Calculated properties

| crystal | system | functional | remark | shortest bond distance from the H atom, to a neighboring W [Å] | Bader charge on H [e] |
|---|---|---|---|---|---|
| interstitial H in a stack of monoclinic HfO2(010) between W(110) electrodes with 5.6 more O per nm² | 3.3 Å inside the electrode from interface 1, 9.4×10¹³ per cm² | r²SCAN | one site in one model | 1.84 | -0.58 |